{"formula": "caesium dichloroiodide (CsICl2)", "sg": "No. 166", "case": "(11-20) surface, 9.0 Å thick film", "xc": "DFT-LDA", "ionization potential [eV]": 5.83}